Calculated properties

Crystal; System; Method; Remark; Electronic energy change of the reaction, ΔE [eV]; Free energy change of the reaction at 200 °C, 1 bar of each gas [eV]; Free energy change of the reaction at 300 °C, 1 bar of each gas [eV]; Free energy change of the reaction at 400 °C, 1 bar of each gas [eV]
reaction 1/2 [Cu(Me-amd)]2(g) → Cu(s) + 1/2 HMe-amd(g) + 1/2 CH3CHNCH3(g) + 1/2 HCN(g); HMe-amd: N,N'-dimethylacetamidine, Me-amd: N,N'-dimethylacetamidinate; RPBE//rev-vdW-DF2; this method missed its lab check, putting depositions too far uphill; 0.15; -0.77; -0.94; -1.11